DFT results

Compound & Space group & Case & Functional & Remark & Result \\
\hline
clean Pt(111) & - & ordered monolayer of the alkyne C10H18 (R-C≡CH → RCC* + ½ H2, R = octyl), surface density 5 molecules per nm², 1 in each cell & rev-vdW-DF2 & this kind of calculation missed its lab check; such tilts were far too large & θ_tilt of the chains (vs surface normal) 35 degrees \\
amorphous 5:1:6 indium-gallium-zinc oxide & - & O atom (bonded to 2 In and 1 Zn; to 3 In and 1 Zn without the defect; 3.24 Å from the defect) at an O vacancy (charge 0; the missing O was bonded to 3 In; nearest metals In at 1.5 Å, In at 2.2 Å, In at 2.6 Å, In at 3.5 Å and Zn at 3.5 Å) & r2SCAN meta-GGA & not checked against measurements; a learned potential made the glass; includes a lasting rearrangement of the glass; with the core hole its sign may differ & ΔEB(O 1s, initial state) with respect to the pristine-film O average -0.06 eV; defect-induced initial-state shift in the O 1s binding energy of the same atom -0.15 eV \\
SiH2I2 adsorbed on Ni-terminated δ-Ni2Si(100) (axes b < a < c) precovered with 13.4 Si per nm² & - & 1.05 nm² cell & rev-vdW-DF2 & this method missed its lab check on clean surfaces; an adsorbate has partly split; an adsorbed state may be short-lived; it may split as it lands; it binds differently on the clean surface & adsorption energy relative to that on the clean surface (positive = destabilized) 2.00 eV \\
gaseous MnCp(CO)2(N2) & - & name: dicarbonyl(cyclopentadienyl)(dinitrogen)manganese & ωB97M-V//ωB97X-D3(BJ) & not checked against measurements; the double hybrid and the other functionals disagree & adiabatic ionisation energy 6.91 eV; AEA (anion consists of loosely bound fragments) 0.48 eV \\
amorphous In-Ga-Zn oxide (In:Ga:Zn = 2:3:1) & - & O atom (bonded to 2 In and 1 Ga; 3.32 Å from the defect) at an O vacancy holding one H (charge -1; as H on metal; the missing O was bonded to 2 In and 1 Ga; nearest metals In at 1.6 Å, Ga at 2.4 Å, In at 2.4 Å, Ga at 2.8 Å and Zn at 3.1 Å) & LAK on r²SCAN geometries & such values missed their lab check; a learned potential made the glass; metals trap two of the electrons, and in HSE06 such forms are almost never as stable as charge +1 & ¹⁷O quadrupole coupling C_Q (eQV_zz/h) 3.98 MHz \\
hexagonal Os & P6_3/mmc & isolated 3.01 nm thick (11-20) slab, number of atomic layers N = 22 & PBEsol + non-self-consistent spin-orbit coupling on rescaled r²SCAN geometries & functionals differ widely on its moments & g(EF), electronic density of states per atom at the Fermi level 0.824 states/(eV atom) \\
non-crystalline InGaZnO4 formed by cooling at 3 kelvin per picosecond & - & O atom (bonded to 1 Ga and 2 Zn; 2.74 Å from the defect) at an O vacancy with one H 4.4 Å away (charge +1; as H on metal; the missing O was bonded to 2 Ga and 1 Zn; the metals nearest to the vacant site are Ga at 1.8 Å, Ga at 2.0 Å, Zn at 2.7 Å, Zn at 2.9 Å and Zn at 3.2 Å) & HSE06 on r²SCAN geometries & such values missed their lab check; a learned potential made the glass & ¹⁷O quadrupole coupling C_Q (eQV_zz/h) 5.52 MHz \\
an O vacancy near the interface of SiO2 on the polar faces of Al0.25Ga0.75N & - & 1.0 Å into the amorphous SiO2 from interface 1, the metal face, (0001), of Al0.25Ga0.75N against SiO2 & HSE06 hybrid DFT & one site in one model; shallow levels aren't counted; includes a wider rearrangement of the stack & most stable defect charge state with the Fermi energy at the valence-band maximum of Al0.25Ga0.75N 2 e \\
monoclinic HfO2 & - & (La_Hf + La_Hf) complex, charge -1, spin 1/2, about C1 symmetry, nucleus: O with 3 Hf at 2.06 to 2.13 Å, 2.51 Å from the atom with the most spin & r²SCAN on HSE06 geometries & this charge is never the stable one; in a test radical the isotropic part was over 25% off the all-electron value & isotropic hyperfine parameter a for ¹⁷O -21.4 MHz; ¹⁷O anisotropic HFCC A_aniso (A∥ = A_iso + 2A_aniso) -15.9 MHz \\
W(110)-(2×1) with 0.5 ML of O in threefold hollow sites & - & Cl atom (in Cl3Ti; bonded to Ti, and to W of the surface) of the adsorbed product of the step TiCl4 → TiCl3* + Cl*, surface coverage 0.88 nm⁻² & r²SCAN on r²SCAN+rVV10 geometries & the product may have lower forms & ground-state q_Bader(Cl) -0.58 e; final-state Bader charge of Cl, including the core-hole charge -0.03 e; Bader electron gain ΔN of the adsorbate in response to core ionization (overestimates the transferred charge) 0.60 \\
gas-phase reaction Mo(MeCp)(CO)(NO) + SiF(OH)(OSiH3)2 → MoH(OSiF(OSiH3)2)(MeCp)(CO)(NO) & - & second reactant: a molecular model of a silanol beside a fluoride; surface modeled: silica & PW6B95-D3(BJ)//ωB97X-D3(BJ) & not checked against measurements & Δ‡H at 298 K (singlet PES, referenced to separated reactants) -35.8 kJ mol⁻¹ \\
Al2O3 & - & lattice Al atom given an initial recoil energy, corundum lattice, primary knock-on atom with 6 bonds to O, 190-atom simulation cell at 0 K, initial velocity along [0.22 -0.47 0.25 1], 41° off the direction of a bond partner, impact parameter 0.7 Å for the Al atom 2.6 Å ahead, one run at a recoil energy of 39.1 eV & r²SCAN molecular dynamics & - & potential energy increase ΔU with respect to the ideal lattice after 3.36 fs 3.96 eV; potential energy increase ΔU with respect to the ideal lattice after 4.73 fs 8.16 eV; potential energy increase ΔU with respect to the ideal lattice after 7.62 fs 18.11 eV; potential energy increase ΔU with respect to the ideal lattice after 11.16 fs 21.48 eV; potential energy increase ΔU with respect to the ideal lattice after 15.93 fs 15.79 eV; potential energy increase ΔU with respect to the ideal lattice after 24.04 fs 14.55 eV \\
hexagonal Ru & P6_3/mmc & pair of substitutional Ti and S atoms on the Ru sublattice, 96-site cell, d_pair = 2.67 Å, site-to-site distance 2.65 Å, 2 host neighbors in common & RPBE on rescaled r²SCAN geometries & the same calculation in r2SCAN missed its lab check on indium's pairs in Cu and Ag & binding energy Eb (positive values indicate an attractive interaction) 0.313 eV \\
reaction Al(N(CH3)2)2(Me-amd)* → Al(N(CH3)2)2* + Me-amd* on Al-terminated NiAl(100) & - & Me-amd: N,N'-dimethylacetamidinate & harmonic transition-state theory on RPBE//rev-vdW-DF2 & the barrier may be far too high, as the path may not begin at the reactant's lowest pose & 200 °C forward rate constant, log10(k/s⁻¹) 8.3; 300 °C forward rate constant, log10(k/s⁻¹) 9.2; 400 °C forward rate constant, log10(k/s⁻¹) 9.8; log10 kb (s⁻¹ per site, unit coverages) at 300 °C 5.7; log10 of the reactive uptake coefficient per gas-surface collision at T = 300 °C -0.9 \\
diffusion of the pair of substitutional Sb and a vacancy on Si sites along the (112)[1-10] symmetric tilt grain boundary in C11b WSi2 & - & - & RPBE & not checked against measurements & defect segregation energy with respect to bulk WSi2 (negative = bound) -2.95 eV \\
gas-phase ligand-exchange reaction InF3 + SiCl(CH3)3 → InClF2 + SiF(CH3)3 & - & - & PBE0-D3(BJ)//ωB97X-D3(BJ) & not checked against measurements & Δ‡H at 298 K (singlet PES, referenced to separated reactants) -37.7 kJ mol⁻¹ \\
H-terminated Si0.5Ge0.5(100)-(2×1) with one H per dimer atom & - & etch step (*Ge)(*Si)Ge(OH)2 + H2O(g) → (*Si)Ge(OH)3 + *GeH (H2O breaking the Ge-Ge back bond; once the site has reacted with 1 H2O), at the Ge (initially O 1.79/1.80 Å, Si 2.40 Å, Ge 2.44 Å) where the 2.44 Å bond breaks, 1.22 nm² cell area & HSE06-D3(BJ)//r²SCAN+rVV10 & r2SCAN+rVV10 missed its lab check on barriers; one random arrangement of the alloy & activation energy from the adsorbed state 1.78 eV; E(TS) − E(separated reactants) 1.31 eV; ΔE‡_rev 0.93 eV \\
diamond cubic Si & Fd-3m & Ga on Si's site next to Se on Si's site, net spin 0 μB at charge +1 and 1 μB at charge 0 & HSE06 hybrid DFT & - & (+/0) defect level above the top of the valence band 0.96 eV; (+/0) defect level below the bottom of the conduction band 0.18 eV \\
β-SiC & - & (H_i + N_C) complex, 3C polytype, charge 0, C2v symmetry, local vibrational mode: the 2nd highest of 4 & r2SCAN meta-GGA & - & H→D isotope shift of the defect's harmonic vibrational frequency -389.1 1/cm; harmonic frequency ratio r = ω(H)/ω(D) for deuterium substitution of the defect's hydrogen 1.364; harmonic ¹⁴N → ¹⁵N isotope shift for the defect N atom -1.9 1/cm \\
Ga-Zn-O in the amorphous phase (Ga:Zn at. ratio 2:1) & - & Zn atom (with a share of the trapped electrons; neighbours O at 1.94, 1.96 and 2.25 Å; nearest metal Zn at 2.42 Å; 1.64 Å from the defect) at an O vacancy (charge 0; the missing O was bonded to 2 Ga and 2 Zn; nearest metals Zn at 1.6 Å, Zn at 1.6 Å, Ga at 1.9 Å, Ga at 2.5 Å and Ga at 3.5 Å) & HSE06 ΔSCF on r²SCAN geometries & not checked against measurements; a learned potential made the glass & XPS chemical shift ΔEb of the Zn 2p level relative to its mean in the defect-free film 0.30 eV \\
tetragonal ordered Ga0.5Al0.5Sb & P-4m2 & Ag_Ga, ordered alloy & DD-RSH-CAM & - & highest stable defect charge state 0.00 e; lowest value of q among the stable charge states -2 e \\
supported Ag4 cluster on low-cristobalite SiO2(101) covered with OSiMe3 at 2.4 groups/nm² and OH at 2.4 groups/nm² & - & lowest-energy isomer identified, without surface reaction & HSE06+D3(BJ)//r²SCAN+rVV10 & the same calculation in r2SCAN+rVV10 missed its lab check; may include a change of the surface itself; an atom lies within the surface & Eb/n relative to isolated gas-phase atoms (positive = bound) 1.45 eV; energy cost of dividing into two surface-bound clusters with 2 and 2 atoms 0.82 eV \\
polar orthorhombic (Pca21) ZrO2 with Mg on 6.25% of the cation sites and Ta on 12.5% of the cation sites & - & cell and ions relaxed to zero stress, single Zr26Ta4Mg2O64 SQS cell, single-domain state, 1 along the long axis, 3 along P measured from the fluorite phase & r²SCAN+rVV10 & not checked against measurements & C11 341 GPa; C22 374 GPa; C33 367 GPa; C23 119 GPa; C13 94 GPa; C12 130 GPa \\
amorphous 2:1:3 indium-gallium-zinc oxide & - & O atom (neighbours Ga at 1.85 Å (which has 3 O), Zn at 2.01 Å (4 O), In at 2.33 Å (5 O), In at 2.46 Å (6 O); 2.61 Å from the defect) at an O vacancy holding one H (charge -1; as H on metal; the missing O was bonded to 1 Ga and 3 Zn; nearest metals Ga at 1.8 Å, Zn at 1.9 Å, Zn at 2.5 Å, Zn at 2.9 Å and Zn at 3.3 Å) & HSE06 on r²SCAN geometries & such values missed their lab check; a learned potential made the glass; it may ionize in a larger cell; metals trap two of the electrons, and in HSE06 such forms are almost never as stable as charge +1 & ¹⁷O quadrupole coupling C_Q (eQV_zz/h) 3.87 MHz; asymmetry parameter of the nuclear quadrupole interaction 0.06 \\
clean GaP(110) & - & etch step CH3Cl(g) → CH3 (on 1 P) + Cl (on 1 Ga) (CH3Cl breaking its C-Cl bond), cell area 1.25 nm² & r²SCAN+rVV10 & - & net Bader charge on the reacting Ga atom at the saddle point 0.98 e; net Bader charge on the reacting P atom at the saddle point -0.79 e; net Bader charge on the reacting C atom at the saddle point 0.02 e; net Bader charge on the reacting Cl atom at the saddle point -0.44 e \\
the aqueous equilibrium [MoO(OH)3(H2O)] + C2H5NO2 ⇌ [MoO(C2H4NO2)(OH)2(H2O)] + H2O & - & ligand, in any protonation state: glycinate & ωB97M-V/SMD//B3LYP-D4 with 12 explicit outer waters & not checked against measurements, and ωB97M-V/SMD's mean absolute error on binding constants is 2.5 log units & log10 equilibrium constant (25 °C) 1.7; standard Gibbs free energy change for the reaction at 25 °C -9.7 kJ mol⁻¹ \\
Ga-Zn-O in the amorphous phase (Ga:Zn at. ratio 1:2) & - & Zn atom (bonded to 4 O; 4.00 Å from the defect) at an O vacancy holding two H (charge 0; as two H on metals; the missing O was bonded to 1 Ga and 3 Zn; nearest metals Zn at 2.0 Å, Ga at 2.2 Å, Zn at 2.3 Å, Zn at 2.3 Å and Ga at 3.3 Å) & HSE06 on r²SCAN geometries & such values missed their lab check; a learned potential made the glass & ⁶⁷Zn C_Q -12.9 MHz \\
vapor-phase conversion of CuI into CuH(CH3O)I via CH3OH oxidative addition & - & - & PW6B95-D3(BJ)//ωB97X-D3(BJ) & the same calculation in ωB97M-V missed its lab check on activation energies & enthalpy barrier at 298 K with respect to the free reactants on the triplet potential energy surface 271.7 kJ mol⁻¹ \\
cubic SrTiO3 & Pm-3m & Mn_Sr & DD-RSH-CAM & - & nearest-neighbor Mn-O distance (charge state +3) 1.81 Å; distance of the Mn atom from the lattice site, charge +3 1.10 Å; nearest-neighbor Mn-O distance (charge state +1) 1.96 Å; distance of the Mn atom from the lattice site, charge +1 0.98 Å; nearest-neighbor Mn-O distance (charge state 0) 2.18 Å; distance of the Mn atom from the lattice site, charge 0 0.72 Å \\
In adatom on Pd(100) & - & - & DFT (PBEsol) & - & place-exchange energy with a surface atom 0.082 eV \\
Zn_Ga near the Al2O3/GaN(0001) interface & - & at a depth of 3.4 Å in GaN, measured from interface 1 between its Ga face (0001) and Al2O3 & HISS & one site in one model; the same calculation in HSE06 missed its lab check & 0/-1 trap level above the GaN valence band edge 0.53 eV \\
Cl adsorbed on clean AlN(10-10), coverage 13.0 nm⁻² & - & cell area 0.93 nm² & r²SCAN+rVV10 & a rebuilt layer, which a real surface needn't reach & mean QTAIM (Bader) atomic charge of surface N in the modified surface, 1 added Cl attached -1.67 e; ⟨d(N–Al)⟩ of the intact back bonds after modification for surface N bonded to 1 of the added Cl atoms 1.898 Å \\